Simulation summary

* Cs2P2SO5 (space group Imm2), +1% biaxial strain in the (001) plane: HSE06 theoretical band-gap energy 5.56 eV
* C15 NbCr₂ (space group Fd3̄m), +1.5% biaxial strain in the (001) plane: HISS lowest zone-center optical phonon frequency (negative if imaginary) 198.5 1/cm
* ScIr₂Al₃ (space group P6/mmm): LDA formation enthalpy -0.75 eV atom⁻¹
* stannite Ag₂CdGeSe₄ (space group I4̄2m): ωB97X theoretical band-gap energy 4.94 eV
* TiNbSiC (space group P3̄m1): PBEsol electronic density of states near the Fermi level (within about 0.2 eV) 0.385 states/eV per atom, GH 114.2 GPa, modulus of elasticity (Hill average) 286.5 GPa, C11 298.9 GPa, C12 114.4 GPa, C13 148.7 GPa
* Nb₅Ru (space group P4/mmm): r²SCAN+SOC theoretical band-gap energy 0.00 eV
* Cu₄Zr₂Se₃S₃ (space group Cm): PET-OMat-S+D3(BJ) (machine-learned potential) (remark: without LO-TO splitting) ω_max(Γ) 358 1/cm
* MgHg₃S₃Te (space group Pmn2₁), on the lattice of CdHg3S3Te: HSE06 theoretical band-gap energy 1.09 eV